KW2O4F5 (space group P2/c); G0W0 with the Bethe-Salpeter equation (from r²SCAN); energy of the lowest direct exciton by G0W0 and the Bethe-Salpeter equation: 4.20 eV; calculated binding energy of the exciton that the optical gap counts: 2.38 eV
Al3BaLiN4 (space group P4_2/m); G0W0 with the Bethe-Salpeter equation (from r²SCAN); energy of the lowest direct exciton by G0W0 and the Bethe-Salpeter equation: 3.85 eV; calculated binding energy of the exciton that the optical gap counts: 0.33 eV
Be4ZnSe5 (space group P2_1); G0W0 with the Wannier-Mott model (from r²SCAN) (remark: with the binding by the Wannier-Mott model); energy of the lowest direct exciton by G0W0 and the Bethe-Salpeter equation: 4.84 eV
InMg3LiO5 (space group Cmcm); G0W0 with the Bethe-Salpeter equation (from r²SCAN); energy of the lowest direct exciton by G0W0 and the Bethe-Salpeter equation: 5.49 eV; calculated binding energy of the exciton that the optical gap counts: 0.38 eV